First-principles data

Cu₂HfTe₄ in #166 / r2SCAN+rVV10 / magnetic moment per atom: 0.00 Bohr magnetons per atom
N₆V₇ in #148 / DFT-r2SCAN / magnetic moment per atom: 0.00 Bohr magnetons per atom
SnB6 in R-3m / DFT-r2SCAN / magnetic moment per atom: 0.00 Bohr magnetons per atom
Be₇Cu₁₅Ge₈Te₃₂TlZn in #1 / HSEsol / magnetic moment per atom: 0.00 Bohr magnetons per atom